First-principles data

Formula; Space group; System; Functional; Remark; Result
Sc1 Ta1; P-3m1, trigonal; -; PBE; -; "average DOS within approximately ±0.2 eV of the Fermi level 1.246 states/eV per atom; average vF 2.168 10⁵ m/s"
Si4 Ti1 W2 Zr1; Pmm2, orthorhombic; -; SevenNet-0 (machine-learned potential); without LO-TO splitting; maximum zone-center phonon frequency (no LO-TO splitting) 435 cm⁻¹
Mo2 Se3 Te1; P3m1, trigonal; -1.5% strain along [11-20], no Poisson relaxation; MACE-MPA-0+D3(BJ) (machine-learned potential); without LO-TO splitting; maximum zone-center phonon frequency (no LO-TO splitting) 333 cm⁻¹
Cd3 Ga1 N1; Pm-3m, cubic; -; PBEsol; -; average volume per atom 19 A^3/atom